Simulation summary

Q: What does PET-OMat-S (machine-learned potential) give for sodium lithium gallium iodide (Na2LiGaI4) in I4/mmm (remark: doubtful: the cell and its end members may not have kept one structure)?
A: The energy of mixing ΔE_mix (reference states: Na3GaI4 and Li3GaI4, both in space group I4/mmm) is 2.696 meV per atom.